DFT results

O grain-boundary diffusion in fcc Au along the Σ5 (310)[001] symmetric tilt boundary; DFT (PBEsol) (remark: the same calculation in r2SCAN missed its lab check); energy of the substitutional O above the most stable state of O there 0.07 eV; energy of the interstitial O above the most stable state of O there 0.00 eV